DFT results

amorphous In-Ga-Zn oxide (In:Ga:Zn = 2:3:1), O atom (bonded to 2 Ga and 1 Zn at 1.85 to 2.11 Å), defect-free, quenched sample 3 by HSE06 on r2SCAN geometries (remark: such values missed their lab check; a learned potential made the glass) => oxygen-17 quadrupolar coupling C_Q 5.22 MHz
pyridine adsorbed on bare rutile GeO2(110), coverage 0.93 per nm², intact by r2SCAN+rVV10 => Bader net charge on the adsorbed molecule or its fragments 0.20 e, adsorption-induced vacuum level shift -1.85 eV
fluorine adatom on a free-standing trigonal-prismatic (2H) WTe2 monolayer by r2SCAN+rVV10 (remark: such values missed their lab check) => transition level (+/-) above E_v 0.30 eV, transition level (+/-) below E_c 0.88 eV, (+1/-1) transition level referenced to vacuum -4.58 eV
hexagonal AlTi2C (P6_3/mmc, hexagonal), interstitial Zn atom (Zn_i) by r²SCAN => Bader charge on Zn -2.17 e, local magnetic moment on Zn 0 μB, defect relaxation volume 9.8 Å³, shortest zinc-aluminum distance 2.29 angstrom, shortest zinc-titanium distance 2.85 angstrom
InP, P-Sn pair (PIn–SnIn), charge +1, Cs symmetry, local vibrational mode: the 2nd highest of 11 by HSE06 at r2SCAN's lattice => vibrational wavenumber in the harmonic approximation using a cell with 64 sites and a single k point 414 cm-1
near-interface V_Si at the polar faces of 4H-SiC under nitrided SiO2, 0.6 Å into the 4H-SiC from interface 1, the Si face, (0001), of 4H-SiC against nitrided SiO2, at a site bonded to 3 C + 1 N by HISS (remark: one site in one model; the defect moves or rebonds away from this site; the same calculation in HSE06 missed its lab check) => Hubbard U of the defect level, U_eff, with q = +1 as the middle charge state 0.99 eV
beta-Si3N4 (P6_3/m, hexagonal), Hf-Si pair (HfSi–SiN), charge 0, spin 1/2, on the N site with 3 Si at a mean 1.74 Å, about C1 symmetry, nucleus: Si with 1 N at 2.03 Å and 2 Si at 2.34 to 2.35 Å, part of the defect and with the most spin by HSE06 (remark: the isotropic part lacks core polarization) => isotropic part of the ²⁹Si hyperfine tensor -94.1 MHz, axial component b of the ²⁹Si hyperfine tensor (A∥ = a + 2b) -57.9 MHz
amorphous SiO2 with 4.1 F per nm², C atom (bonded to 3 H and N; C-N 1.49 Å) of intact adsorbed Hf(NEtMe)4, coverage 0.69 per nm² by HSE06 ΔSCF on r2SCAN+rVV10 geometries (remark: not checked against measurements; one small patch, and a learned potential made the glass; the surface is metastable, as it has a lower form) => C 1s binding-energy shift relative to gas-phase Hf(NEtMe)4 (C bonded to 3 H and N), averaged over 4 atoms of this kind 0.78 eV
cubic Al2Au (Fm-3m, cubic), Sb dopant on an Au site (SbAu) by PBEsol on r2SCAN geometries (remark: not checked against measurements) => solution energy of Sb relative to bulk Sb and bulk Au 2.05 eV
aqueous-phase Si-N cleavage by HF + HCl in Si(OH)2F-NHSiH3 (SiN cluster model), 3 further explicit waters, etchant at 1 mol/L, its parts already together, associative path by ωB97M-V/SMD//B3LYP-D4 (remark: this method missed its lab check; ωB97M-V's Si-N barriers are far below those from measured etch rates) => overall free-energy barrier ΔG‡ (25 °C, largest climb from the reactants or any earlier minimum) 29.9 kJ mol⁻¹, log10 of the per-bond transition state theory rate in s⁻¹ at 25 °C with 1 M preformed etchant complex 7.5
Al(CH3)3 adsorbed on Mo(110) precovered with 2.3 (Cp) per nm², 1.75 nm² cell by RPBE//rev-vdW-DF2 (remark: the same calculation in rev-vdW-DF2 missed its lab check on clean surfaces; an adsorbed state may be short-lived; it may split as it lands) => surface binding energy of the adsorbate, E_b (negative if bound) 0.19 eV
Si, Zn-Co pair (Zn_Si–Co_i), net spin 0 μB at charge +1 and 1 μB at charge 0 by HISS (remark: may be a broken-symmetry spin state; the spin is unsure; such values missed their lab check) => energy released on relaxing charge state +1 from the equilibrium geometry of charge state 0 to its own 0.14 eV, Huang–Rhys S of the final charge state +1 after a vertical transition at the geometry of charge state 0 6.6, effective harmonic phonon energy of the q = +1 potential energy curve in the +1/0 configuration coordinate diagram 21 meV, energy released on relaxing charge state 0 from the equilibrium geometry of charge state +1 to its own 0.16 eV, Huang–Rhys S of the final charge state 0 after a vertical transition at the geometry of charge state +1 6.8, effective harmonic phonon energy of the q = 0 potential energy curve in the +1/0 configuration coordinate diagram 23 meV
the reaction NiCp(NO)* → Ni(Cp)* + NO* on Al/Ni-terminated NiAl(110) precovered with 10.7 H per nm², 0.94 nm² cell by optB88-vdW//rev-vdW-DF2 (remark: the same calculation in rev-vdW-DF2 missed its lab check on clean surfaces' barriers; the layer rearranges into a higher form than its reference, and a lower one may exist; the barrier may be too high, as the path starts above the reactants' lowest state) => intrinsic activation energy of the surface step, from the adsorbed reactant 0.95 eV
AlN, Be-Ge pair (BeAl–GeAl), charge -1, spin 1/2, about Cs symmetry, nucleus: Al with 4 N at 1.89 to 1.91 Å, 2.94 Å from the atom with the most spin, mean of 2 alike, the lower in isotropic coupling's size of 2 such by r2SCAN on HSE06 geometries (remark: this charge is never the stable one) => e²qQ/h of ²⁷Al -2.51 MHz, Voronoi atomic spin population ρ 0.000 electrons
amorphous-phase CaMgSi2O6, one H2O molecule, at one cell's lowest site, centred 1.84 Å from the nearest atom of the undisturbed glass, closest contact H to O 1.55 Å by PBE0-D3(BJ) on r2SCAN+rVV10 geometries (remark: not checked against measurements; a learned potential made the glass; bonds of the glass change; for the intact gas, which may also react with the glass) => E_sol (vs. free gas, < 0 if bound) -1.33 eV
polar orthorhombic (Pca21) ZrO2 with Ta on 6.25% of the cation sites and N on 3.12% of the anion sites, stress-free, one quasi-random Zr30Ta2O62N2 cell, uniform polarization reversal with oxygen crossing the cation planes, through Pbcm by HSE06 on r2SCAN+rVV10 geometries (remark: not checked against measurements) => energy barrier for polarization reversal 160.9 meV per formula unit
clean Ta(110) surface, O atom (bonded to C; one of 2 alike) of intact adsorbed Mo(CO)6, coverage 0.81 per nm² by r2SCAN ΔSCF on r2SCAN+rVV10 geometries (remark: its lab check passed, but had no case like this; a charge-transfer final state, so the main line may lie higher) => E_B(O 1s) (E_F = 0, calibrated to one experimental line) 532.31 eV
monoclinic HfO2, vacancy-vacancy pair (VHf–VO), on the O site with 3 Hf neighbours at a mean 2.08 Å, net spin 1 μB at charge -1 and 0 μB at charge -2 by HSE06 (remark: one charge is never the lowest (negative U); the carrier changes its orbital on the way; such barriers missed their lab check, and real ones can be far lower) => classical electron capture barrier at charge -1 from the configuration coordinate diagram 1.17 eV, electron capture barrier from Marcus theory (initial charge state -1) 1.32 eV
amorphous gallium zinc oxide with an atomic Ga:Zn ratio of 2:1, O atom (of a hydroxyl; neighbours Ga at 1.85 Å (which has 4 O), Ga at 1.87 Å (4 O); H at 1.053 Å; 1.05 Å from the defect) at interstitial H (charge +1; as a hydroxyl; nearest metals Ga at 2.2 Å, Ga at 2.4 Å, Ga at 2.6 Å, Ga at 3.1 Å and Zn at 3.3 Å) by r²SCAN (remark: such values missed their lab check; a learned potential made the glass) => oxygen-17 quadrupolar coupling C_Q 5.05 MHz, EFG asymmetry parameter η 0.40
wurtzite GaN (P63mc), Be on Ga's site next to interstitial Be, charge +1, Cs symmetry by PBEsol at r2SCAN's lattice => length of the shortest Be–N bond at the defect center 1.597 angstrom, 2nd smallest bond length r(Be–N) at the defect centre 1.690 angstrom
clean Ru(0001) surface, Si atom (bonded to 2 H and 2 N) of intact adsorbed SiH2(NEt2)2, coverage 0.63 per nm² by r2SCAN on r2SCAN+rVV10 geometries (remark: at best metastable, as a reacted form is lower) => ground-state QTAIM charge of Si 2.85 e
adsorbate-free Ge(100) with buckled Ge-Ge dimers in a p(2×2) arrangement, surface Ge atom (bonded to 3 Ge, and to Si of the adsorbate; 0.5 Å below the adsorbate-free surface's top heavy atom) beside reacted SiI4 (split into I2Si (on Ge) and 2 × I (on Ge)), coverage 0.78 per nm² by PBEsol ΔSCF on r2SCAN+rVV10 geometries (remark: its lab check passed, but had no case like this; a 3p hole stands in for the 3d one; other products may be lower) => Ge 3d5/2 core-level binding energy (CLBE, from the surface's pre-adsorption vacuum level, aligned to one measured peak) 33.59 eV, Ge 3d5/2 chemical shift referenced to the substrate's own Ge 3d5/2 line -0.23 eV
amorphous-phase ZrO2, reaction Zr-O + CH3OH → Zr-OCH3 + H-O of one molecule with one Zr-O bond, at one 2.18 Å bond picked for a low product, with the attacked Zr bonded to 6 O, and the leaving O to 4 Zr at angles of 100°, 103° and 106° to the bond, at the transition state by r2SCAN+rVV10 (remark: a learned potential made the glass; other bonds change too; the attacked bond doesn't fully break) => wavenumber of the imaginary mode with the remaining glass immobilised 898 cm-1, Zr(attacked)–O(leaving) distance 2.14 angstrom, distance of the molecule's oxygen atom from the attacked zirconium atom 2.66 angstrom, distance d(O–H) between the molecule's O and the H being transferred 1.18 angstrom, distance d(O–H) between the leaving and transferred atoms 1.31 angstrom
cleavage of the Si–N bond in the silicon nitride model cluster Si(NH2)2F-NHSiH3 by aqueous HF2⁻ in the presence of NH4⁺, 3 further explicit waters, etchant at 1 mol/L, its parts already together, associative path by ωB97M-V/SMD//B3LYP-D4 (remark: this method missed its lab check) => fourth transition-state free energy with respect to infinitely separated reactants (hydrogen transfer, 25 °C) -48.5 kJ mol⁻¹, ΔG of adduct intermediate IM4 with respect to the separate reactants at 25 °C -68.1 kJ mol⁻¹, ΔG(TS5) vs. separated reactants (H transfer, 25 °C) -24.3 kJ mol⁻¹, relative Gibbs energy of intermediate 5 (adduct, 25 °C, separated reactants = 0) -57.6 kJ mol⁻¹, Gibbs energy ΔG of transition state 6 (silicon–nitrogen bond cleavage) at 25 °C referenced to the reactants at infinite separation -29.3 kJ mol⁻¹